Computed values

Crystal	System	Theory	Remark	I_IR per cell (E ⊥ surface) [km/mol]
SiO2(101) (α-cristobalite, 4.9 single silanols/nm²)	band of the Zr-N stretch of N bonded to two C and Zr (mixed with the rock of CH3 bonded to N; one mode per cell) at the reacting site after the step Hf-O-H* + Zr(NMe2)4 → Hf-O-Zr(NMe2)3* + HNMe2 (earlier: HfCl4 binds at O-H and loses Cl as HCl, then H2O replaces the grafted group's Cl with OH, releasing HCl (three times)), cell area 1.6 nm²	r2SCAN+rVV10	not checked against measurements; the product may have lower forms	11